{"formula": "α-cristobalite SiO₂(101) with 4.9 Q3 silanols (single Si-OH) per nm²", "case": "reaction O-Ni(acac)* + H2O + H2O → O-Ni(OH)* + Hacac + H2O (co-reactant's ligand exchange; following O-H* + Ni(acac)2 → O-Ni(acac)* + Hacac; the grafted Ni is bonded to one O and one OH of the surface), 1.63 nm² cell", "xc": "rev-vdW-DF2//r2SCAN+rVV10", "remark": "r2SCAN+rVV10 missed its lab check on barriers; no saddle was found", "surface reaction barrier from the adsorbed reactant, E_act [eV]": 2.25}
{"formula": "slab of Ge(110) whose top-layer atoms are each capped with one H", "case": "etch step (*Ge)(*GeH)2GeF + HF(g) + HF(g) → (*GeH)2GeF2 + *GeH + HF(g) (HF breaking the Ge-Ge back bond, with a second HF as the proton's relay), 1.36 nm² cell", "xc": "HSE06-D3(BJ)//r2SCAN+rVV10 with a ωB97M-V cluster correction", "remark": "r2SCAN+rVV10 missed its lab check on barriers; the relay never takes the proton", "E(TS) − E(adsorbed reactants) [eV]": 2.04, "TS energy relative to isolated reactants [eV]": 1.21, "activation energy of the reverse reaction starting from the adsorbed products [eV]": 1.58}
{"formula": "GaAs(110) surface with every top-layer Ga capped by one OH and every top-layer As capped by one H", "case": "reaction O-H* + InMe3 → O-InMe2* + CH4 (first ligand exchange), 1.35 nm² cell", "xc": "r2SCAN+rVV10", "remark": "this method missed its lab check on barriers", "surface reaction barrier from the adsorbed reactant, E_act [eV]": 0.71, "E_TS relative to separated reactants [eV]": -0.41, "reverse reaction barrier relative to the adsorbed product state [eV]": 1.55}
{"formula": "Si(110), with one H on each top Si atom", "case": "etch step (*Si)(*SiH)2Si(NH2) + HCl(g) → (*Si)(*SiH)SiCl(NH2) + *SiH2 (HCl breaking the Si-Si chain bond), 1.25 nm² cell", "xc": "HSE06-D3(BJ)//r2SCAN+rVV10 with a CCSD(T) cluster correction", "remark": "r2SCAN+rVV10 missed its lab check on barriers", "E(TS) − E(adsorbed reactants) [eV]": 1.81, "TS energy relative to isolated reactants [eV]": 1.50, "activation energy of the reverse reaction [eV]": 0.56}
{"formula": "adsorbate-free amorphous Al₂O₃", "case": "ligand transfer O* + CF4 → O-CF3* + F*, which hands F to a top Al atom (originally bonded to 3 O), 1.11 nm² cell", "xc": "r2SCAN+rVV10", "remark": "not checked against measurements; one patch of a glass that a learned potential made", "forward activation barrier starting from the adsorbed reactant [eV]": 1.47, "transition state energy with respect to the separated reactants [eV]": 1.15, "E_a,rev [eV]": 3.63, "max_(i<j) (E_j − E_i) along the reaction path [eV]": 1.47}
{"formula": "Si0.5Ge0.5(100), with OH on each dimer's Si and H on its Ge, on alternate sides of the row", "case": "etch step (*GeH)(*Si)2Si(OH) + HF(g) → (*Si)2SiF(OH) + *GeH2 (HF breaking the Si-Ge dimer bond), at a site where one Si atom starts bonded to O at 1.66, Si at 2.35, Si at 2.37, Ge at 2.47 Å, 1.22 nm² cell", "xc": "RPBE//r2SCAN+rVV10", "remark": "r2SCAN+rVV10 missed its lab check on barriers; one random arrangement of the alloy", "forward activation barrier starting from the adsorbed reactant [eV]": 1.56, "transition state energy with respect to the separated reactants [eV]": 1.26, "E_a,rev [eV]": 2.15}
{"formula": "hydroxylated monoclinic HfO₂(-111) (2.3 terminal OH nm⁻², 2.3 bridging OH nm⁻²)", "case": "etch step *Hf + *OH + HF(g) + HF(g) → *Hf-F + HF(g) + H2O(g) (HF turning OH into H2O, with a second HF as the proton's relay), 1.31 nm² cell", "xc": "r2SCAN+rVV10", "remark": "not checked against measurements; no saddle was found", "activation barrier relative to the initial state [eV]": 0.00}
{"formula": "(0001) surface of β-Si₃N₄ with 6.0 NH₂ nm⁻² and 6.0 NH nm⁻²", "case": "etch step (*N)HfF3 + HCl(g) → *NH + HfClF3(g) (HCl breaking the last Hf-N back bond; once the site has reacted with 2 HF; Hf in place of the reacting Si atom; the site also has a dative bond to *NH2), 1.50 nm² cell", "xc": "RPBE//r2SCAN+rVV10", "remark": "r2SCAN+rVV10 missed its lab check on barriers; a higher saddle may lie on the way", "forward activation barrier starting from the adsorbed reactant [eV]": 1.65, "transition state energy with respect to the separated reactants [eV]": 1.16, "activation energy of the reverse reaction, measured from the adsorbed products [eV]": 2.04, "E_a,overall (largest rise from any state to a later one, incl. desorption) [eV]": 1.65}